{"formula": "interstitial oxygen close to the interface between Al2O3 and GaN(0001)", "case": "0.1 Å into the amorphous Al2O3 from interface 2, the N face, (000-1), of GaN against Al2O3, bonded to 3 Al at charge 0, bonded to 3 Al at charge -2", "xc": "HSE06", "remark": "one site in one model; a metastable level; includes a wider rearrangement of the stack; the defect moves or rebonds away from this site; not converged with the cell's size; its depth differs with its charge; this method missed its lab check", "-1/-2 CTL referenced to the VBM of amorphous Al2O3 [eV]": 2.37, "E_C − E_t (-1/-2, a-Al2O3) [eV]": 3.07}
{"formula": "interstitial H near the a-Al2O3/a-SiO2 interface", "case": "3.6 Å from interface 1 in a-SiO2, bonded to 1 O for q = +1 and to 1 Si for q = -1", "xc": "HISS", "remark": "one site in one model; its depth differs with its charge; the same calculation in HSE06 missed its lab check", "+1/-1 CTL referenced to the VBM of amorphous Al2O3 [eV]": 4.56}